Calculations on a film of Pt2Si (100) (I4/mmm) on SrSe (100) (Fm-3m) with r2SCAN+rVV10 with HSE06 band edges (remark: this method failed a lab check: a barrier's change between two metals on one substrate) yield a Schottky barrier Φn of 1.23 eV and a Schottky barrier Φp of 1.71 eV.

Calculations on a film of HfMo2 (111) (Fd-3m) on SiC2N4 (111) (Pn-3m) with r2SCAN+rVV10 with HSE06 band edges (remark: this method failed a lab check: a barrier's change between two metals on one substrate) yield a Schottky barrier Φn of 2.54 eV and a Schottky barrier Φp of 3.03 eV.

With r2SCAN+rVV10 with HSE06 band edges, we obtain for a film of Pb (111) (Fm-3m) on Zn2V2O7 (021) (C2/m) (remark: this method failed a lab check: a barrier's change between two metals on one substrate) a Schottky barrier Φn of 0.366 eV and a Schottky barrier Φp of 3.09 eV.

With r2SCAN with HSE06 band edges, we obtain for Zn on a CdS (10-10) substrate (remark: this method failed a lab check: a barrier's change between two contacts on one III–V crystal; this method failed a lab check: a barrier's change between two nitrides or other such compounds on Si or Ge) a Schottky barrier Φn of 0.247 eV and a Schottky barrier Φp of 1.92 eV.

Calculations on a film of CuAl (11-2) (C2/m) on SrZn2As2 (10-11) (P-3m1) with r2SCAN+rVV10 with HSE06 band edges (remark: this method failed a lab check: a barrier's change between two metals on one substrate) yield a Schottky barrier Φn of 0.757 eV and a Schottky barrier Φp of 0.330 eV.

Calculations on a film of NbIr3 (110) (Pm-3m) on MgSe2 (110) (Pa-3), coincidence cell 2 with r2SCAN+rVV10 with HSE06 band edges (remark: this method failed a lab check: a barrier's change between two metals on one substrate) yield a Schottky barrier Φn of 1.41 eV and a Schottky barrier Φp of 1.26 eV.

Calculations on a film of YSi2 (10-11) (P6/mmm) on BaZrN2 (001) (P4/nmm), coincidence cell 2 with r2SCAN+rVV10 with HSE06 band edges (remark: this method failed a lab check: a barrier's change between two metals on one substrate) yield a Schottky barrier Φn of 1.64 eV and a Schottky barrier Φp of 0.342 eV.

With r2SCAN+rVV10 with HSE06 band edges, we obtain for a film of Hf2Ge (112) (I4/mcm) on Be2C (111) (Fm-3m) (remark: this method failed a lab check: a barrier's change between two metals on one substrate) a Schottky barrier Φn of 1.18 eV and a Schottky barrier Φp of 0.733 eV.